Calculated properties

r2SCAN+D3(BJ) run on HfZrS2Te2 in Cm, +2% biaxial strain parallel to (100), zero out-of-plane strain finished: lowest optical phonon at the zone centre (negative if imaginary) = 60.00 cm⁻¹
PET-MAD-S 1.6 (machine-learned potential) run on CdHg5S2Se4 in P1 finished: lowest optical phonon at the zone centre (negative if imaginary) = 19.13 cm⁻¹